Computed values

orthorhombic Ge1 Ir1 [Pnma, #62]; DFT (PBEsol); electrical resistivity due to phonon scattering at 300 K along the least resistive direction, with spin-orbit interaction: 24.58 uOhm cm; ρ_max/ρ_min over crystal directions (SOC included): 3.96; phonon contribution to the resistivity at 77 K (Ziman formula, spin-orbit effects included): 9.03 uOhm cm; phonon-limited (1/ρ)(dρ/dT) at T = 300 K (with SOC): 0.347 % per K; Drude momentum relaxation time at T = 300 K including spin–orbit interaction: 5.5 fs; Drude plasma frequency ωp from PBEsol with SOC: 4.50 eV
TaPt [Pmma]; DFT (PBEsol); electrical resistivity due to phonon scattering at 300 K along the least resistive direction, with spin-orbit interaction: 13.65 uOhm cm; ρ_max/ρ_min over crystal directions (SOC included): 2.27; phonon contribution to the resistivity at 77 K (Ziman formula, spin-orbit effects included): 3.68 uOhm cm; phonon-limited (1/ρ)(dρ/dT) at T = 300 K (with SOC): 0.355 % per K; Drude momentum relaxation time at T = 300 K including spin–orbit interaction: 8.9 fs; Drude plasma frequency ωp from PBEsol with SOC: 5.03 eV